Computed values

[DFT (r2SCAN)] Yb3AuIn3Ge2 [P-62m], (11-20) surface, ending in 2 In over AuGe2 and, on the other side, ending in In over 2 Yb: mean surface energy γ = 0.93 J m⁻², average tensile surface stress (τ11 + τ22)/2 = 0.8 N/m
[DFT (r2SCAN)] barium nickel phosphide (BaNi9P5) [P63/mmc], (10-10) face, terminated by half a plane of Ba over 2 Ni: Ba surface-atom displacement along the outward normal, referenced to the slab center = -0.12 Å
[r2SCAN with HSE06 band edges] bixbyite yttrium(III) oxide, Hf_Y, 24d (0.28, 0, 0.25), at the defect's most favourable chemical potentials: E_form (EF at midgap) = -1.65 eV
[hybrid DFT (HSE06)] barium titanium phosphide (Ba4TiP4) [P-43n], (100) face, terminated by 4 Ba (out of Ba4P2) over 2 Ba, 2 P, 4 P and 3 Ti, from the bulk band edges: VBM depth below vacuum = 2.7 eV
[DFT (r2SCAN)] baddeleyite-type hafnium dioxide, F_O–S_O pair (remark: a level of F_O–S_O may be missing): transition level ε(1+/3+) measured from the VBM = 1.03 eV, transition level ε(1−/1+) measured from the VBM = 4.54 eV
[r2SCAN+rVV10] C6H3N2SBr [P-1], self-trapped electron (remark: the carrier may be free): polaron self-trapping energy = 0.05 eV, trap level below the conduction band edge = 0.18 eV, lattice distortion energy = 0.13 eV
[r2SCAN+U] MnV2O4 [I41/a], (101) surface, ending in half a plane of V over Mn: V magnetic moment (topmost sites, within atomic spheres) = 1.91 μB, Mn magnetic moment (topmost sites, within atomic spheres) = 3.81 μB
[hybrid DFT (HSE06)] Ge, Pd migration by the interstitial mechanism, diamond-cubic, charge 0: ΔEm for three-dimensional migration = 0.04 eV